β-silicon nitride, point defect Mg_Si, charge 0, spin 1, about Cs symmetry, nucleus: N with 2 Si at 1.73 to 1.74 Å and 1 Mg at 1.98 Å, with the most spin by PBEsol on HSE06 geometries => isotropic part of the nitrogen-14 hyperfine tensor 6.69 MHz, dipolar hyperfine coupling T of ¹⁴N (A∥ = A_iso + 2T) 12.9 MHz, ¹⁴N NQCC 3.29 MHz, Voronoi spin population of the atom 0.540 electrons
Si2N2O (space group Cmc21), vacancy of N next to interstitial H, charge -1, spin 1/2, about C1 symmetry, nucleus: N with 3 Si at 1.71 to 1.81 Å, 1.81 Å from the atom with the most spin by r2SCAN on HSE06 geometries (remark: this charge is never the stable one; in a test radical the isotropic part was over 25% off the all-electron value) => isotropic part of the nitrogen-14 hyperfine tensor 39.8 MHz, dipolar hyperfine coupling T of ¹⁴N (A∥ = A_iso + 2T) 2.26 MHz
wurtzite GaN (space group P63mc), F on N's site next to a vacancy of Ga, charge +2, spin 3/2, about Cs symmetry, nucleus: N with 3 Ga at 1.93 to 1.94 Å, with the most spin, mean of 3 alike by r2SCAN on HSE06 geometries (remark: a state with opposed spins is lower; the ground state is unsure; in a test radical the isotropic part was over 25% off the all-electron value) => isotropic part of the nitrogen-14 hyperfine tensor 19.8 MHz, dipolar hyperfine coupling T of ¹⁴N (A∥ = A_iso + 2T) 12.8 MHz
2H-aluminum nitride, C_N–V_N center, charge +3, spin 1/2, about Cs symmetry, nucleus: N with 4 Al at 1.88 to 1.92 Å, 3.08 Å from the atom with the most spin, mean of 2 alike by r2SCAN on HSE06 geometries (remark: in a test radical the isotropic part was over 25% off the all-electron value) => isotropic part of the nitrogen-14 hyperfine tensor 7.62 MHz, dipolar hyperfine coupling T of ¹⁴N (A∥ = A_iso + 2T) 3.75 MHz